First-principles data

Task: estimate the DFT (LDA) result for TiCo2Mo [I-4m2] (at 10 GPa) (remark: doubtful: it includes the strain energy of another functional's geometry).
Answer: enthalpy relative to the I4/mmm phase 67.69 meV/atom